Computed values

Formula, Symmetry, Theory, Heat of formation [eV atom⁻¹]
tetragonal Ca2HfRh5Si2, P4/mbm, DFT-r2SCAN, -0.89
monoclinic Hf3Rh4As4, Pm, DFT-r2SCAN, -0.89
C6H7N3O, C2/c, r2SCAN+rVV10, -0.09
tetragonal Ni3Al2, P4/mmm, DFT-r2SCAN, -0.52
Ca2MgPd4Ga3, P-4m2, DFT-r2SCAN, -0.75
rhombohedral Rh3Zn2Si2, R-3m, DFT-r2SCAN, -0.61
Sr2CrF8, C2/m, r2SCAN+U, -3.55
hexagonal BaMgAu, P-62m, DFT-r2SCAN, -0.56
tetragonal Pd2TiSn, P4/mmm, DFT-r2SCAN, -0.53
rhombohedral NaSbTe2, R-3m, r2SCAN+rVV10, -0.53
Sc6Ge2Se3S, C2/m, DFT-r2SCAN, -1.63
Nb3Mn8Zn, Cm, DFT-r2SCAN, 0.04
orthorhombic LaPd2Zn5, Immm, DFT-r2SCAN, -0.47
ScAgAl, P-62m, DFT-r2SCAN, -0.38
monoclinic Na2Yb(CO3)2F, C2/c, DFT-r2SCAN, -2.29
K2Cu2ThSe4, C2/m, r2SCAN+rVV10, -1.30
orthorhombic MgAu3Sn, Pmmn, DFT-r2SCAN, -0.28
Ag3TaSe3S, R3m, r2SCAN+rVV10, -0.45
triclinic Ag4CuSe4, P1, r2SCAN+rVV10, -0.05
monoclinic Hf3Ni7As4, C2/m, DFT-r2SCAN, -0.67
tetragonal TaMn2Al5, I4/mmm, DFT-r2SCAN, -0.31
LaAuIn2, I4/mmm, DFT-r2SCAN, -0.66
monoclinic Ba2Co2ClF7, P21/m, r2SCAN+U, -3.15
CsUPuO6, Imma, r2SCAN+U, -2.98
tetragonal TiV2, I4/mmm, DFT-r2SCAN, -0.02
tetragonal Sr2Pd4PtSn3, P-4m2, DFT-r2SCAN, -0.68
orthorhombic RbKAs2P, Fmmm, r2SCAN+rVV10, -0.52
tetragonal Rb2PaI5Cl, I4mm, r2SCAN+rVV10, -1.58
trigonal Hf2ZrRh3, P-3m1, DFT-r2SCAN, -0.85
tetragonal PrBiCu2O2Se2, P4mm, DFT-r2SCAN, -1.42
Li4Cr3Nb2V3O16, Cm, r2SCAN+U, -2.60
triclinic TaO2(OH), P1, DFT-r2SCAN, -2.46